Calculated properties

Task: estimate the r2SCAN with spin-orbit coupling result for FeSi-type RuSi [P213] (temperature: 600, doping: 21).
Answer: conductivity mass with 10²¹ electrons per cm³ at 600 K 1.83 mₑ, peak power factor with electrons at 600 K for 10 fs 82.0 μW/(cm K²), peak power factor with electrons at 600 K for 10 fs along the best axis 82.0 μW/(cm K²), conductivity mass with 10²¹ holes per cm³ at 600 K 2.29 mₑ, peak power factor with holes at 600 K for 10 fs 42.9 μW/(cm K²) and peak power factor with holes at 600 K for 10 fs along the best axis 42.9 μW/(cm K²)